DFT results

compound	space group	case	method	remark	result
Sc4RhCo2Hg	R-3m	-	r2SCAN	-	crystal density 7.087 g/cc; average nearest-neighbor distance 2.733 Å; unit-cell parameter a 4.635 Å; unit-cell edge length c 22.72 Å; average of the 8 shortest interatomic distances from the Hg site 2.908 Å
Fe2MnNiGe8	Immm	-	PBEsol	-	density of states N(E) averaged over approximately EF ± 0.4 eV 0.460 states/eV per atom; spin polarization near the Fermi level 10.29 %; largest local magnetic moment (spin contribution) 0.782 Bohr magnetons
Zr2V2B3	C2/m	+1% biaxial strain in the (010) plane	r2SCAN	-	unit-cell parameter a 10.98 Å; lattice parameter b 3.348 Å; unit-cell edge length c 5.496 Å; crystal density 5.407 g/cc; average nearest-neighbor distance 2.195 Å; shortest V–neighbor distance in the first coordination shell 2.113 Å
Cd6STeSe4	C2/m	-	PBEsol	-	formation energy -0.4 eV/atom
Ta2GaC MAX phase	P63/mmc	at 16 GPa	rSCAN	-	density of states N(E) averaged over approximately EF ± 0.2 eV 0.318 states/eV per atom
Lu2S2Te	Immm	-	r2SCAN	-	crystal density 6.367 g/cc; average nearest-neighbor distance 2.735 Å; unit-cell parameter a 4.082 Å; lattice parameter b 5.265 Å; unit-cell edge length c 13.15 Å; average of the 6 shortest interatomic distances from the Lu site 2.783 Å
Ca2Cu2AsSb	Pmmn	-	r2SCAN	-	atomic volume 22 A^3/atom
NbCo3NiAg	R3m	under 2 GPa pressure	PET-OMat-S (machine-learned potential)	-	atomic volume 13 A^3/atom
CoRuAg16	C2/m	-	PBEsol	doubtful	net magnetization 0.1 μB per atom
COS	R3m	at 3 GPa	r2SCAN+rVV10	-	electron effective mass m* 1.36 mₑ
Li4TiV3O8	P-1	-	PBE+U	-	formation energy -2.6 eV/atom
Mn3CoIn4	P4/mmm	-	MACE-MPA-0 (machine-learned potential)	-	frequency of the lowest Γ-point optical mode (negative values denote imaginary frequencies) 53.17 cm⁻¹
Ag4SiGeS6	P1	-	PBEsol	-	atomic volume 21 A^3/atom
Pb2HFBr2	P-4m2	-	HSE06+BSE	-	Eb (lowest direct exciton) 0.343 eV; energy of the first bright exciton 3.042 eV; refractive index at 589 nm including excitonic effects 2.814
MgVI4	C2/m	ferromagnetic alignment	LDA+U	-	net magnetization 0.5 μB per atom
Ni9Al2Si	P4/mmm	under 4.5 GPa pressure	r2SCAN	-	volume strain εV -1.990 %
VPd3	P63/mmc	(0001) in-plane biaxial strain of +1.5%	rVV10	-	strain energy 6.506 meV per atom; avg. in-plane stress (+ = tension) 4.300 GPa
Co2MnGa	P4/mmm	starting from P4/mmm structure 2	PBEsol	-	density of states N(E) averaged over approximately EF ± 0.2 eV 0.554 states/eV per atom; mean magnitude of the group velocity on the Fermi surface 2.412 10⁵ m/s; spin polarization near the Fermi level 59.59 %; GH 97.47 GPa; VRH-averaged elastic modulus E 253.9 GPa; C11 368.3 GPa
SrCuIn3	I4mm	-	TM	doubtful: it includes the strain energy of another functional's geometry	formation energy -0.3 eV/atom
Cu2CdHfSe4	I-42m	-1% [001] uniaxial strain	HSE06	-	mean lateral strain ε_lat 0.380 %
skippenite (Bi2Se2Te)	-	+2.4% [0001] uniaxial strain	r2SCAN+D3(BJ)	-	electron effective mass m* 0.15 mₑ
BaAgPO4	P-42c	-	SevenNet-0 (machine-learned potential)	-	formation energy -2.1 eV/atom
C2H10N2OTe3W	P21/c	-	HSE06+D3	-	crystal density 3.902 g/cc; average nearest-neighbor distance 1.364 Å; unit-cell parameter a 9.033 Å; lattice parameter b 11.37 Å; unit-cell edge length c 13.78 Å; β (conventional cell) 129.2 deg
ordered Cd0.6Mg0.4Se	Imm2	-	PBEsol	-	atomic volume 27 A^3/atom